Computed values

When Sn3SeTe2 (P-3m1) (-1.2% biaxial strain in the (0001) plane) is calculated with PBEsol, the volume is 29 A^3/atom.

We ran PBEsol on Co3Ge2SiTi3 (P-6) (+2% (0001) biaxial strain) and found that its volume is 13 A^3/atom.

When GeHf2SiTe8 (Pmmm) is calculated with r2SCAN, the volume is 31 A^3/atom.

We ran PBE+U on CoF7Li2Zn (Imma) and found that its volume is 12 A^3/atom.

We ran PBE on Co4Si7Ti4 (I4/mmm) and found that its volume is 13 A^3/atom.

When AlInO3 (R-3c) is calculated with MACE-MPA-0 (machine-learned potential), the volume is 10 A^3/atom.

When ordered Al0.5In0.5 (Pm-3m) is calculated with r2SCAN, the volume is 22 A^3/atom.

We ran PBEsol on Al2N3Y (P-3m1) and found that its volume is 10 A^3/atom.